{"formula": "clean (110) surface of molybdenum in comparison with amorphous SiO2 bearing 4.1 OH per square nanometer", "case": "initial uptake of tricarbonyl(trimethylenemethane)ruthenium with no inhibitor, precursor partial pressure 10 Pa", "xc": "transition-state theory on r²SCAN+rVV10 (no better than guessing on published processes)", "remark": "this method missed its lab check on sticking probabilities; first steps on ideal surfaces, not a film's selectivity; one patch of a glass that a learned potential made; the reference surface relaxed to a lower form; the slab has a lower form; this approach missed its lab check on selectivity; uptake on Mo(110) may be too high", "base-10 logarithm of the uptake rate on Mo(110) relative to SiO2 at 150 °C": 7.6}